Simulation summary

m-ZrO$_{2}$ (space group P21/c) with substitutional Gd at 3.12% of cation sites and F at 1.56% of anion sites, stress-free, one quasi-random Zr31GdO63F cell
functional: r²SCAN+rVV10
remark: not checked against measurements
Hill bulk modulus: 166 GPa
Hill shear modulus: 91 GPa

ZrO$_{2}$ in the tetragonal P42/nmc structure with Tb replacing 6.25% of the cations, charge-balanced by vacancies on 1.56% of the O sites, stress-free, one quasi-random Zr30Tb2O63 cell
functional: r²SCAN+rVV10
remark: not checked against measurements
Hill bulk modulus: 194 GPa
Hill shear modulus: 77 GPa

Pca2_1 ZrO$_{2}$:(La,Y) with 3.12% La and 3.12% Y on the cation sublattice and 1.56% charge-compensating V_O on the O sublattice, stress-free, one quasi-random Zr30LaYO63 cell
functional: DFT (PBEsol)
remark: not checked against measurements
Hill bulk modulus: 196 GPa
Hill shear modulus: 95 GPa

HfO$_{2}$:Dy (Pca2₁, 12.5% cation-site substitution, 3.12% of O sites vacant for charge balance), stress-free, one quasi-random Hf28Dy4O62 cell
functional: r²SCAN+rVV10
remark: not checked against measurements
Hill bulk modulus: 212 GPa
Hill shear modulus: 93 GPa